Simulation summary

## Cu2MgO3 (Cmmm, no. 65)
SCAN+rVV10 results
density of states within about 0.2 eV of the Fermi level: 0.362 states/eV per atom